| Compound | System | Functional | Remark | Areal density of contacts between titanium in the film and iridium in the electrode [per nm²] | Minimum Ti(film)–Ir(electrode) interatomic distance d_min [Å] | avg. contact length, film Ti to electrode Ir [Å] | Areal density of contacts between zirconium in the film and iridium in the electrode [per nm²] | Minimum Zr(film)–Ir(electrode) interatomic distance d_min [Å] | avg. contact length, film Zr to electrode Ir [Å] |
|---|---|---|---|---|---|---|---|---|---|
| FE PbZr₀.₅Ti₀.₅O₃ (tetragonal, P4mm, (001) orientation) between the O-terminated (101) faces of two IrO₂ electrodes shorted together | 11 cation planes thick, ending in (Zr,Ti)O2, ordered alloy, rutile IrO2 strained to fit the film, abrupt single-domain model, at the interface that the polarization points toward | r2SCAN+rVV10 | not checked against measurements; the electrode is strained by up to 5.9%; an electrode reconstructed; the film reconstructed here | 7.3 | 2.74 | 3.23 | 8.4 | 2.94 | 3.27 |